DFT results

Crystal	Symmetry	System	Functional	Remark	Result	observed
Hg5S3Se2	R3m	(11-20) surface, 6.4 Å film	DFT (PBEsol)	-	ionization potential (IP) 5.61 eV	-
Hg2PI	R3m	Se substituting for P, 14.3% Se	DFT (PBE)	doubtful	mean density of states in a window of roughly ±0.4 eV centred on E_F 0.133 states/eV per atom	-
NaYBi	I4/mmm	-	DFT (PBE)	-	mean density of states in a window of roughly ±0.2 eV centred on E_F 0.448 states/eV per atom; VRH shear modulus G 25.23 GPa; isotropic Young's modulus in the Voigt–Reuss–Hill (VRH) scheme 61.32 GPa; stiffness matrix element C11 73.80 GPa; stiffness matrix element C12 35.42 GPa; stiffness matrix element C13 12.46 GPa	-
Ni	Fm-3m	(111) surface, 8.0 Å film	DFT (PBE)	doubtful: it includes the strain energy of another functional's geometry	γ_surf 1.92 J/m^2	Ni (Fm-3m): mean surface energy 2.28 J/m²
zinc metastannate	C2/m, #12	-	SevenNet-l3i5 (machine-learned potential)	-	enthalpy of formation -1.51 eV/atom	-
TaNbWC3	I4mm, #107	(110) surface plane, 8.8 Å film	DFT-LDA	-	mean density of states in a window of roughly ±0.2 eV centred on E_F 0.477 states/eV per atom	-
MgC2	I4/mmm	(001) surface, 8.4 Å film	HSE06@PBE	-	calculated E_g (direct) 4.121 eV	-
α-cesium chloride	Pm-3m, #221	(110) surface plane, 5.7 Å film	HSE06@PBE	-	CBM depth below vacuum 0.86 eV	-